YInPb2O7 (space group Imma) by PET-OMat-S (machine-learned potential) -> lowest optical-branch frequency at the BZ center (negative for an imaginary mode) 30.40 1/cm
Ru4Pd5 (space group I4/mmm, No. 139) by r2SCAN+rVV10 -> electronic DOS in a window of about ±0.2 eV centered on the Fermi energy 1.334 states/eV per atom